Simulation summary

Crystal	Space group	Method	Result
InCsBr4	#62	r²SCAN+rVV10	hull distance 41 meV atom⁻¹; cohesive energy E_c 2.94 eV atom⁻¹; theoretical density 3.99 g/cc
CaCu2In	Pmma	r²SCAN	average volume per atom 19.1 Å³ per atom
Fe5V4Ti	#123	r²SCAN	average QTAIM charge of Ti 1.21 e; average QTAIM charge of V 0.80 e; average QTAIM charge of Fe -0.88 e
CrScO4	#20	HSE06	computed bandgap 1.79 eV